Compound  System  Functional  Remark  Free-surface segregation energy, ΔE$_{seg}$^FS, relative to interstitial solute in bulk Rh, for the lowest-energy site on either fracture surface (negative = segregation favored) [eV]
B segregated at the Σ7 (321)[-111] symmetric tilt grain boundary in fcc Rh  solute coverage of one atom per 0.81 nm²  DFT (r2SCAN)  not checked against measurements; the host has moments that may be an artifact  -0.93